First-principles data

niobium tetrafluoride (NbF4) (I4/mmm), uniaxial [100] strain of +2% by rVV10 -> volume 13.7 Å³/atom
IrIn6 (P4/mmm), (001) biaxial strain, ε = -1% by r2SCAN+D3(BJ) -> volume 23.4 Å³/atom
TiNb5 (C2/m) by PET-OMat-S (machine-learned potential) -> volume 18.1 Å³/atom
Ga3AlPAs3 (Amm2), (001) biaxial strain, ε = +0.75% by MS-B86bl -> volume 22.9 Å³/atom